Task: estimate the LDA result for monoclinic P21/c ZrO2 with 3.12% Ge substitution on the cation sublattice and 1.56% uncompensated vacancies on the O sublattice (fully relaxed, single Zr31GeO63 SQS) (remark: not checked against measurements).
Answer: shortest edge of the pseudocubic cell 5.083 Å, middle edge of the pseudocubic cell 5.187 Å and longest edge of the pseudocubic cell 5.246 Å

Q: What does harmonic transition-state theory on r2SCAN+rVV10//rev-vdW-DF2 give for the reaction SiCl3OC(CH3)(CHC(CH3)(O))* → acac* + SiCl3* on Ru/Si-terminated CsCl-type RuSi(110) (acac: acetylacetonate) (remark: the same calculation in rev-vdW-DF2 missed its lab check on barriers; DFT didn't follow the whole path)?
A: The log10 of the backward rate constant in s⁻¹ (300 °C, per site at unit coverages) is -0.6 and the log10 of the reaction probability per collision from the gas (300 °C) is -2.6.